## tetragonal BaIr2BP (I4mm, #107), neutral vacant iridium site (VIr), calculated in a cell of 25 atoms
DFT (PBEsol) results
electronic density of states near the Fermi level (within about 0.4 eV): 0.365 states/eV per atom